Simulation summary

| Formula | Case | Theory | Remark | Result |
|---|---|---|---|---|
| solution-phase Si-Si bond oxidation of SiH₂(OH)-SiF₃ (Si cluster model, oxidizer: H₂O₂, solvent: water) | 3 extra explicit H2O, [etchant] = 1 M, multistep oxidation pathway | PBE0-D3(BJ)/SMD//B3LYP-D4 | this method missed its lab check; the change with temperature is unreliable | log10 of the per-bond transition state theory rate in s⁻¹ at 80 °C in 1 M etchant 5.8 |
| Y-substituted wurtzite Ga₀.₇₅Sc₀.₂₅N (2.08% cation-site substitution) | cell relaxed to zero stress, single Ga₃₅Sc₁₂YN₄₈ SQS, all units switched together via the layered hexagonal phase | LDA | - | c-axis spontaneous polarization, half the polarization change on switching 122.1 μC/cm2 |
| O vacancy near the interface of SiO₂ on a Si₀.₅Ge₀.₅(001) layer strained to the Si lattice | d = 0.1 Å from interface 2 into Si₀.₅Ge₀.₅, NN: 2 Si | HSE06 | one site in one model; shallow levels aren't counted | charge state stable throughout the band gap of Si₀.₅Ge₀.₅ 0.00 e |
| glassy Ga₂O₃ | O atom (bonded to 4 Ga; 3.86 Å from the defect) at interstitial H (charge +1; as a hydroxyl; nearest metals Ga at 2.3 Å, Ga at 2.6 Å, Ga at 2.7 Å, Ga at 2.8 Å and Ga at 2.9 Å) | r²SCAN | not checked against measurements; a learned potential made the glass; includes a lasting rearrangement of the glass; without the cell's charged background, about 0.2 eV higher per unit of positive charge; with the core hole its sign may differ | O 1s binding energy shift in the initial-state approximation, relative to the O mean in the pristine film 0.35 eV; initial-state ΔBE(O 1s) vs. the same atom without the defect -0.06 eV |
| the gas-phase reaction Ru(EtCp)(dmpd) → Ru(EtCp) + dmpd | dmpd: 2,4-dimethylpentadienyl | a collision-limit estimate on ωB97M(2)//PBE0-D3(BJ) with Lindemann falloff | not checked against measurements; far from the other functionals | upper bound on the rate constant as log10(k/s⁻¹), 300 °C, 100 Pa N₂ -29.2 |
| reaction Mo((CH3)3CN)2* → Mo((CH3)3CN)* + (CH3)3CN* on Si-terminated Mo3Si(110) | - | harmonic transition-state theory on RPBE//rev-vdW-DF2 | - | log10 of the forward rate constant in s⁻¹ at 200 °C -3.7; log10 of the forward rate constant in s⁻¹ at 300 °C -0.9; log10 of the forward rate constant in s⁻¹ at 400 °C 1.0; log10 of the reverse reaction rate per site in s⁻¹ at unit coverages and 300 °C 4.2 |
| gaseous Y(SiH3)Cl2 | name: dichloro(silyl)yttrium | PBE0-D3(BJ)//ωB97X-D3(BJ) | not checked against measurements | vertical ionisation energy (VIE) 8.84 eV; AIE 8.03 eV; vertical EA 1.48 eV; EA (adiabatic) 1.61 eV; vertical electron detachment energy of the anion 1.73 eV |
| otherwise H-passivated (110) surface of Si | band of the bend of SiH bonded to Ge and two Si (2 modes per cell) at the reacting site after the step SiH2Cl* → SiH* + HCl(g) (at two bonded surface atoms (Ge-SiH2Cl and Ge-H)), in-plane cell area of 1.3 nm² | PBEsol | not checked against measurements; the product may have lower forms; rough, from few k-points | total in-plane IR intensity per cell (both components added) 750 km/mol |